DFT results

Task: estimate the r²SCAN+U result for tetragonal Li4UO5 (I4/m).
Answer: modulus of rigidity (G) 55.1 GPa and Young's modulus (Y) 136 GPa

Q: What does DFT (PBE) give for trigonal Ca9Ni (P-3m1)?
A: The ΔH_f is 0.01 eV per atom.